Simulation summary

With r2SCAN+rVV10//rev-vdW-DF2, we obtain for SiF-covered Si-terminated CoSi2(111) (1.12 nm² cell) (remark: not checked against measurements; at best metastable in rev-vdW-DF2; lies above a mixture of thinner and denser layers in rev-vdW-DF2) a ΔE_f per adsorbate at θ = 12.6 nm⁻² (ref. HF(g), SiH4(g), H2(g)) of -1.34 eV.

With rev-vdW-DF2, we obtain for BH adsorbed on Rh(111) (1.01 nm² cell) an E_f per adsorbate at 15.9 nm⁻² (average, referenced to BH3(g) and H2(g)) of -1.90 eV, an E_f per adsorbate at 17.9 nm⁻² (average, referenced to BH3(g) and H2(g)) of -1.71 eV, an E_f per adsorbate at 19.9 nm⁻² (average, referenced to BH3(g) and H2(g)) of -1.57 eV and an E_f per adsorbate at 23.8 nm⁻² (average, referenced to BH3(g) and H2(g)) of -1.27 eV.

Calculations on an adlayer of N(CH3)2 on W(110) (1.14 nm² cell) with optB88-vdW//rev-vdW-DF2 yield a ΔE_f per adsorbate at θ = 0.9 nm⁻² (ref. CH4(g), NH3(g), H2(g)) of 0.46 eV, a ΔE_f per adsorbate at θ = 1.8 nm⁻² (ref. CH4(g), NH3(g), H2(g)) of 0.45 eV, a ΔE_f per adsorbate at θ = 2.6 nm⁻² (ref. CH4(g), NH3(g), H2(g)) of 0.47 eV, a ΔE_f per adsorbate at θ = 3.5 nm⁻² (ref. CH4(g), NH3(g), H2(g)) of 0.46 eV and a ΔE_f per adsorbate at θ = 5.3 nm⁻² (ref. CH4(g), NH3(g), H2(g)) of 0.79 eV.

With rev-vdW-DF2, we obtain for an adlayer of Cp on Mo(321) (1.11 nm² cell) (remark: not checked against measurements; a forced packing, past saturation) an E_f per adsorbate at 4.5 nm⁻² (average, referenced to CH4(g) and H2(g)) of 4.42 eV and an E_f per adsorbate at 5.4 nm⁻² (average, referenced to CH4(g) and H2(g)) of 4.95 eV.

Calculations on an adlayer of CH3O on Si-terminated TiSi2(111) in the C54 phase (1.36 nm² cell) with r2SCAN+rVV10//rev-vdW-DF2 (remark: not checked against measurements; the surface itself rearranges) yield a ΔE_f per adsorbate at θ = 2.9 nm⁻² (ref. CH4(g), H2O(g), H2(g)) of 0.01 eV, a ΔE_f per adsorbate at θ = 5.9 nm⁻² (ref. CH4(g), H2O(g), H2(g)) of 0.03 eV, a ΔE_f per adsorbate at θ = 7.3 nm⁻² (ref. CH4(g), H2O(g), H2(g)) of 0.06 eV, a ΔE_f per adsorbate at θ = 8.1 nm⁻² (ref. CH4(g), H2O(g), H2(g)) of 0.09 eV and a ΔE_f per adsorbate at θ = 8.8 nm⁻² (ref. CH4(g), H2O(g), H2(g)) of 0.12 eV.

With rev-vdW-DF2, we obtain for an adlayer of atomic N on Ru(10-15) (1.35 nm² cell) a ΔE_f per adsorbate at 0.7 nm^-2 vs. N2(g), mean of -1.15 eV, a ΔE_f per adsorbate at 3.0 nm^-2 vs. N2(g), mean of -0.97 eV, a ΔE_f per adsorbate at 5.9 nm^-2 vs. N2(g), mean of -0.81 eV, a ΔE_f per adsorbate at 8.9 nm^-2 vs. N2(g), mean of -0.55 eV and a ΔE_f per adsorbate at 11.8 nm^-2 vs. N2(g), mean of -0.31 eV.

Calculations on an adlayer of atomic F on Si-terminated hexagonal MoSi2(10-11) (1.07 nm² cell) with rev-vdW-DF2 (remark: not checked against measurements) yield a ΔE_f per adsorbate at 0.9 nm^-2 vs. F2(g), mean of -3.94 eV.

Calculations on NH adsorbed on Si/Ti-terminated Ti5Si3(0001) (1.44 nm² cell) with rev-vdW-DF2 (remark: not checked against measurements; the program warned about an electronic state) yield an E_f per adsorbate at 0.7 nm⁻² (average, referenced to NH3(g) and H2(g)) of -2.04 eV and an E_f per adsorbate at 2.8 nm⁻² (average, referenced to NH3(g) and H2(g)) of -1.64 eV.

Calculations on CN adlayer/ε-TaN(10-11) (N-terminated) (1.12 nm² cell) with r2SCAN+rVV10//rev-vdW-DF2 (remark: not checked against measurements) yield a ΔE_f per adsorbate at θ = 0.9 nm⁻² (ref. CH4(g), NH3(g), H2(g)) of 1.01 eV, a ΔE_f per adsorbate at θ = 1.8 nm⁻² (ref. CH4(g), NH3(g), H2(g)) of 1.02 eV, a ΔE_f per adsorbate at θ = 3.6 nm⁻² (ref. CH4(g), NH3(g), H2(g)) of 1.20 eV, a ΔE_f per adsorbate at θ = 4.5 nm⁻² (ref. CH4(g), NH3(g), H2(g)) of 1.54 eV, a ΔE_f per adsorbate at θ = 5.4 nm⁻² (ref. CH4(g), NH3(g), H2(g)) of 1.75 eV and a ΔE_f per adsorbate at θ = 7.1 nm⁻² (ref. CH4(g), NH3(g), H2(g)) of 2.18 eV.

With RPBE//rev-vdW-DF2, we obtain for an adlayer of CN on Ni/Si-terminated NiSi(111) (1.16 nm² cell) (remark: not checked against measurements; the surface itself rearranges; at best metastable in rev-vdW-DF2) a ΔE_f per adsorbate at θ = 13.8 nm⁻² (ref. CH4(g), NH3(g), H2(g)) of 3.86 eV.

Calculations on an adlayer of CH3CH(CH2)CH3 on Al/Ni-terminated NiAl(110) (0.94 nm² cell) with RPBE//rev-vdW-DF2 (remark: not checked against measurements) yield an E_f per adsorbate at 1.1 nm⁻² (average, referenced to CH4(g) and H2(g)) of 3.83 eV, an E_f per adsorbate at 2.1 nm⁻² (average, referenced to CH4(g) and H2(g)) of 3.83 eV, an E_f per adsorbate at 3.2 nm⁻² (average, referenced to CH4(g) and H2(g)) of 3.95 eV, an E_f per adsorbate at 4.3 nm⁻² (average, referenced to CH4(g) and H2(g)) of 4.04 eV and an E_f per adsorbate at 5.3 nm⁻² (average, referenced to CH4(g) and H2(g)) of 4.64 eV.

Calculations on iridium adatoms on the (211) face of iridium (1.09 nm² cell) with rev-vdW-DF2 (remark: not checked against measurements; at best metastable in rev-vdW-DF2; lies above a mixture of thinner and denser layers in rev-vdW-DF2) yield an average formation energy per adsorbate at a coverage of 17.4 nm⁻², relative to bulk Ir of 0.31 eV.

With r2SCAN+rVV10//rev-vdW-DF2, we obtain for Cl overlayer of adatoms on Si-terminated Mo5Si3(110) (1.01 nm² cell) (remark: not checked against measurements; the surface itself rearranges) a ΔE_f per adsorbate at 14.9 nm^-2 vs. Cl2(g), mean of -1.18 eV.

Calculations on an adlayer of atomic N on Al/Rh-terminated RhAl(110) (1.01 nm² cell) with optB88-vdW//rev-vdW-DF2 (remark: not checked against measurements) yield a ΔE_f per adsorbate at 1.0 nm^-2 vs. N2(g), mean of -0.02 eV and a ΔE_f per adsorbate at 4.0 nm^-2 vs. N2(g), mean of 0.00 eV.

Calculations on OH-covered Al-terminated Al3Ti(110) (1.4 nm² cell) with RPBE//rev-vdW-DF2 (remark: not checked against measurements; lies above a mixture of thinner and denser layers in rev-vdW-DF2) yield an E_f per adsorbate at 2.1 nm⁻² (average, referenced to H2O(g) and H2(g)) of -0.96 eV and an E_f per adsorbate at 4.3 nm⁻² (average, referenced to H2O(g) and H2(g)) of -0.94 eV.

With r2SCAN+rVV10//rev-vdW-DF2, we obtain for CH3C-covered Al-terminated Al3Ta(110) (1.4 nm² cell) (remark: not checked against measurements; the surface itself rearranges; at best metastable in rev-vdW-DF2; lies above a mixture of thinner and denser layers in rev-vdW-DF2) an E_f per adsorbate at 9.3 nm⁻² (average, referenced to CH4(g) and H2(g)) of 2.90 eV.

Calculations on atomic C adlayer on Al/Ru-terminated RuAl(110) (1.01 nm² cell) with optB88-vdW//rev-vdW-DF2 (remark: not checked against measurements; the surface itself rearranges; at best metastable in rev-vdW-DF2) yield an E_f per adsorbate at 11.8 nm⁻² (average, referenced to CH4(g) and H2(g)) of 2.49 eV.

Calculations on an adlayer of dmap on Cu(111) (1.41 nm² cell, dmap: 1-dimethylamino-2-propoxide) with r2SCAN+rVV10//rev-vdW-DF2 (remark: not checked against measurements; the surface itself rearranges; a forced packing, past saturation) yield an average formation energy ΔE_form per adsorbed species at 5.7 adsorbates/nm², with gaseous CH4, H2O, NH3 and H2 as references of 5.80 eV.

Calculations on CN adsorbed on Co/Si-terminated CoSi(100) (1.17 nm² cell) with rev-vdW-DF2 (remark: not checked against measurements; the surface itself rearranges; at best metastable in rev-vdW-DF2; lies above a mixture of thinner and denser layers in rev-vdW-DF2) yield a ΔE_f per adsorbate at θ = 10.2 nm⁻² (ref. CH4(g), NH3(g), H2(g)) of 2.88 eV.

With rev-vdW-DF2, we obtain for CH3CH(CH2)CH3-covered Al-terminated θ-CuAl2(001) (1.46 nm² cell) (remark: not checked against measurements; the surface itself rearranges; at best metastable in rev-vdW-DF2; may be far too high, as forms that rebuild the surface were set aside) an E_f per adsorbate at 6.2 nm⁻² (average, referenced to CH4(g) and H2(g)) of 2.86 eV.

Calculations on Si-terminated MnP-type RhSi(011) with an adlayer of OH (axes b < a < c) (1.58 nm² cell) with RPBE//rev-vdW-DF2 (remark: not checked against measurements; the surface itself rearranges) yield an E_f per adsorbate at 11.4 nm⁻² (average, referenced to H2O(g) and H2(g)) of -0.27 eV.

Calculations on a layer of surface-bound CH3O on (021)-oriented ZrSi2 with silicon termination (unit cell with c < a < b) (0.92 nm² cell) with r2SCAN+rVV10//rev-vdW-DF2 (remark: not checked against measurements; the surface itself rearranges; at best metastable in rev-vdW-DF2; may be far too high, as forms that rebuild the surface were set aside) yield a ΔE_f per adsorbate at θ = 12.0 nm⁻² (ref. CH4(g), H2O(g), H2(g)) of 0.48 eV and a ΔE_f per adsorbate at θ = 13.1 nm⁻² (ref. CH4(g), H2O(g), H2(g)) of 0.68 eV.

With optB88-vdW//rev-vdW-DF2, we obtain for tetragonal WSi2(112) slab with Si termination and a CHC adsorbate layer (1.24 nm² cell) (remark: not checked against measurements; the surface itself rearranges) an E_f per adsorbate at 0.8 nm⁻² (average, referenced to CH4(g) and H2(g)) of 2.38 eV, an E_f per adsorbate at 1.6 nm⁻² (average, referenced to CH4(g) and H2(g)) of 2.43 eV, an E_f per adsorbate at 4.8 nm⁻² (average, referenced to CH4(g) and H2(g)) of 2.86 eV, an E_f per adsorbate at 6.4 nm⁻² (average, referenced to CH4(g) and H2(g)) of 2.92 eV, an E_f per adsorbate at 8.0 nm⁻² (average, referenced to CH4(g) and H2(g)) of 3.03 eV and an E_f per adsorbate at 8.8 nm⁻² (average, referenced to CH4(g) and H2(g)) of 3.13 eV.

With rev-vdW-DF2, we obtain for an adlayer of acac on Si-terminated PtSi(011) (axes b < a < c) (1.58 nm² cell, acac: acetylacetonate) (remark: not checked against measurements; the surface itself rearranges; a forced packing, past saturation) a ΔE_f per adsorbate at θ = 5.1 nm⁻² (ref. CH4(g), H2O(g), H2(g)) of 4.52 eV.

Calculations on N overlayer of adatoms on Si-terminated NiSi2(111) (1.15 nm² cell) with r2SCAN+rVV10//rev-vdW-DF2 (remark: not checked against measurements; the surface itself rearranges; lies above a mixture of thinner and denser layers in rev-vdW-DF2; may be far too high, as forms that rebuild the surface were set aside) yield a ΔE_f per adsorbate at 3.5 nm^-2 vs. N2(g), mean of 0.18 eV and a ΔE_f per adsorbate at 7.8 nm^-2 vs. N2(g), mean of -0.16 eV.

Calculations on an adlayer of atomic Si on Si-terminated IrSi(011) (axes b < a < c) (1.57 nm² cell) with rev-vdW-DF2 (remark: not checked against measurements; at best metastable in rev-vdW-DF2) yield an E_f per adsorbate at 15.3 nm⁻² (average, referenced to SiH4(g) and H2(g)) of -0.36 eV and an E_f per adsorbate at 17.8 nm⁻² (average, referenced to SiH4(g) and H2(g)) of -0.18 eV.

With rev-vdW-DF2, we obtain for an adlayer of atomic Cl on Ni(111) (0.85 nm² cell) (remark: not checked against measurements; lies above a mixture of thinner and denser layers in rev-vdW-DF2) a ΔE_f per adsorbate at 11.8 nm^-2 vs. Cl2(g), mean of -1.30 eV.

With rev-vdW-DF2, we obtain for an adsorption layer of SiH on the (210) facet of TiSi (silicon termination, cell edges b < c < a) (0.97 nm² cell) (remark: not checked against measurements) an E_f per adsorbate at 14.4 nm⁻² (average, referenced to SiH4(g) and H2(g)) of -0.24 eV and an E_f per adsorbate at 15.4 nm⁻² (average, referenced to SiH4(g) and H2(g)) of -0.13 eV.

Calculations on an atomic I adlayer on Mo/N-terminated β-Mo2N(001) (1.08 nm² cell) with rev-vdW-DF2 (remark: not checked against measurements) yield a ΔE_f per adsorbate at 6.5 nm^-2 vs. I2(g), mean of -2.14 eV.